* bare Cu(111), reaction [C6H6N]* + Si(NCO)4 → NCO* + [C6H6N]Si(NCO)3 at a full inhibitor layer of aniline (bound by aniline → C6H6N* + ½ H2; 5.4 per nm²), less one molecule per cell,, 1.48 nm² cell: optB88-vdW//r2SCAN+rVV10 (remark: not checked against measurements; a higher saddle may lie on the way; a lower path may exist; an inhibitor lifts off the surface, over an unknown barrier; an unconfirmed saddle; its electronic state is in doubt; the true top may be higher) transition-state energy (relative to the separated reactants) 0.50 eV, activation barrier (from the adsorbed state) 1.11 eV